Simulation summary

Cd5S2Se2Te [I4mm] / SCAN / density of states within about 0.2 eV of the Fermi level: 0.087 states/eV per atom
PdCo7 [Fmmm] / r²SCAN / density of states within about 0.2 eV of the Fermi level: 0.850 states/eV per atom / spin polarisation near the Fermi level: -71.63 % / largest spin moment on one atom: 1.942 μB